First-principles data

MoOCl$_3$(ads) → MoCl$_3$(ads) + O(ads) on Mo(110) at a H precoverage of 10.7 nm⁻², 1.12 nm² surface supercell by harmonic transition-state theory on RPBE//rev-vdW-DF2 (remark: may be too fast, as any rise to the separated fragments isn't counted) -> log10 of the reaction probability per collision from the gas (300 °C, if the layer doesn't block it) 0.0
reaction Ru(tmm)(CO)3* → Ru(CH2C(CH)CH2)(CO)3* + H* on Ru(10-15) precovered with 8.9 CO per nm², 1.69 nm² cell, tmm: trimethylenemethane by harmonic transition-state theory on r2SCAN+rVV10//rev-vdW-DF2 (remark: the same calculation in rev-vdW-DF2 missed its lab check on clean surfaces' barriers; may be too fast, as any rise to the separated fragments isn't counted) -> log10 of the reaction probability per collision from the gas (300 °C, if the layer doesn't block it) 0.0